{"compound": "tetragonal CaY5Ag4", "space_group": "P4/mmm, No. 123", "method": "r2SCAN", "plasma frequency [eV]": 3.33, "rms Fermi velocity [×10⁵ m/s]": 3.98, "resistivity times mean free path [×10⁻¹⁶ Ω m²]": 19.4, "lowest plasma frequency [eV]": 2.07, "highest plasma frequency [eV]": 3.81, "resistivity times mean free path along best axis [×10⁻¹⁶ Ω m²]": 15.1}
{"compound": "monoclinic CaSn2F6", "space_group": "C2/c, No. 15", "method": "HSE06", "theoretical band gap [eV]": 4.49}
{"compound": "orthorhombic SrCaCdBiAs", "space_group": "Cmc2_1, No. 36", "method": "r2SCAN+rVV10", "field gradient Vzz (Sr) [×10²¹ V/m²]": 1.17, "field gradient's asymmetry (Sr)": 0.68, "quadrupole coupling size (Sr) [MHz]": 8.59, "highest NQR line (Sr) [MHz]": 1.38, "field gradient Vzz (Ca) [×10²¹ V/m²]": 1.38, "field gradient's asymmetry (Ca)": 0.48}
{"compound": "Ti2Rh2SbAs", "space_group": "Pm", "method": "r2SCAN", "volume [Å³/atom]": 17.9}
{"compound": "BaScO2F", "space_group": "P4/mmm", "method": "r2SCAN", "electron effective mass [m_e]": 0.91}
{"compound": "CdCl2-type cadmium bromide", "method": "r2SCAN+rVV10 shifted to the HSE06 gap", "onset of direct absorption at 1 per μm [eV]": 4.27, "theoretical onset above band gap [eV]": 0.25, "onset of direct absorption at 10 per μm [eV]": 4.95, "direct absorption at 589 nm [per μm]": 0.00, "efficiency of an ideal solar cell 0.5 μm thick by direct absorption [%]": 0.0}
{"compound": "tetragonal Y2Mg", "space_group": "P4/mmm, No. 123", "method": "r2SCAN", "magnetic moment [μB/atom]": 0.08}
{"compound": "Mg30NiMnO32", "space_group": "P4/mmm", "method": "r2SCAN+U", "electrons per atom (filled shells, Ni 3d)": 8.2, "band centre from the valence band top (filled shells, Ni 3d) [eV]": -3.69, "electrons per atom (filled shells, Mn 3d)": 5.2, "band centre from the valence band top (filled shells, Mn 3d) [eV]": -2.52, "electrons per atom (filled shells, O 2p)": 5.5, "band centre from the valence band top (filled shells, O 2p) [eV]": -3.72}
{"compound": "LaNb2O6", "space_group": "C2/m", "method": "r2SCAN", "mean Bader basin volume (La) [Å³]": 19.3, "mean Bader basin volume (Nb) [Å³]": 9.6, "mean Bader basin volume (O) [Å³]": 14.9}
{"compound": "tetragonal MnAu3", "space_group": "I4/mmm, No. 139", "method": "r2SCAN", "electrons per atom (filled shells, Mn 3d)": 5.4, "band centre from the Fermi level (filled shells, Mn 3d) [eV]": -3.62, "electrons per atom (filled shells, Au 5d)": 9.7, "band centre from the Fermi level (filled shells, Au 5d) [eV]": -4.75}
{"compound": "hexagonal Zr6RhTe2", "space_group": "P-62m, No. 189", "method": "r2SCAN", "reflectance (450 nm) [%]": 50, "reflectance (550 nm) [%]": 55, "reflectance (633 nm) [%]": 55, "reflectance (650 nm) [%]": 55}
{"compound": "monoclinic Sr2MgPt2In3", "space_group": "Cm, No. 8", "method": "r2SCAN", "volume [Å³/atom]": 24.5}